| crystal | system | functional | remark | oxygen 1s core-level binding energy minus its mean value in the film without defects [eV] |
|---|---|---|---|---|
| glassy InGaZnO₄ | O atom (neighbours Zn at 1.95 Å (which has 4 O), Zn at 1.97 Å (4 O), In at 2.14 Å (6 O), In at 2.28 Å (6 O)), defect-free, melt-quenched sample 2 | r2SCAN ΔSCF | not checked against measurements; a learned potential made the glass | -0.42 |